When the nitrogen-carbon pair (N_i–C_Si) in diamond cubic silicon (charge -1, Cs symmetry, local vibrational mode: the 2nd highest of 5) is calculated with HSE06 at r2SCAN's lattice, the vibrational wavenumber in the harmonic approximation using a cell with 64 sites and a single k point is 737 cm^-1.
When the band of the scissor of NH2 bonded to Hf and Si (one mode per cell) at the reacting site after the step N-H* + Hf(NEtMe)4 → N-Hf(NEtMe)3* + HNEtMe on (101) facet of SiO2 (α-cristobalite) terminated by NH2 at an areal density of 4.9 nm⁻² (1.6 nm² cell) is calculated with GGA-PBEsol (remark: such values missed their lab check in r2SCAN+rVV10; one of several forms of this termination; the product may have lower forms), the ω_harm is 1537 cm^-1.